| compound | space group | system | theory | remark | result |
|---|---|---|---|---|---|
| BaCu2Se2 | Pnma | La on Ba's site | r²SCAN with HSE06 band edges | further charges may be stable | number of unpaired electrons in the +1 charge state 0.00; number of unpaired electrons in the 0 charge state 1 |
| rhombohedral SrLaSbTe | R3m | point defect V(Sb) | r²SCAN+rVV10 with HSE06 band edges | further charges may be stable | number of unpaired electrons in the +3 charge state 0.00; number of unpaired electrons in the +2 charge state 1; number of unpaired electrons in the +1 charge state 0.00 |
| zircon-type dysprosium chromate | - | (101) slab, outermost layer Dy, subsurface O | r2SCAN meta-GGA | - | γ_surf 1.06 J/m² |
| AgCd2GaS4 | Pmn21 | interstitial H | r²SCAN with HSE06 band edges | - | (+/−) charge transition level above the VBM 2.02 eV; (+/−) charge transition level below the CBM 0.20 eV |
| tetragonal HgCdSe₂ (mercury cadmium selenide) | I-42d | (101) slab, outermost layer half a plane of Hg, subsurface Se and Cd, from the bulk band edges | HSE06 hybrid DFT | - | electron affinity (EA) 5.54 eV |
| rhombohedral Y₂Co₁₇ | - | (11-20) slab, outermost layer 2 Co, subsurface Co and, on the other side, outermost layer Y₂Co₅, subsurface 2 Co | r2SCAN meta-GGA | - | averaged surface energy E_surf 2.17 J/m²; mean direction-averaged surface stress (tensile positive) 1.3 N/m |
| rhombohedral CoAuS₂ (cobalt gold sulfide) | R-3m | (01-15) slab, outermost layer half a plane of Au, subsurface S, from the bulk band edges | HSE06 hybrid DFT | - | electron affinity (EA) 4.42 eV |
| tetragonal PZT 25/75 | I4mm | - | r2SCAN meta-GGA | - | average volume per atom 13.4 Å³ per atom |